{"formula": "Mn₄FePtNi₄", "sg": "P4/m", "case": "(110) facet, 4.7 Å thick film", "xc": "DFT-HSE06", "WF [eV]": 3.8}
{"formula": "SrCaPtAu", "case": "(110) film, about 8 Å thick, with Cu for the outermost Au", "xc": "DFT (LDA)", "remark": "doubtful: the k-mesh, or the interpolation on it, may be too coarse", "WF [eV]": 2.5}